{"formula": "Hf4TiSnSi2O16", "sg": "P-4m2", "xc": "r2SCAN", "electron effective mass [electron masses]": 0.76}